Task: estimate the mBJ result for CsAuO2 [C2/m].
Answer: theoretical band gap 2.1 eV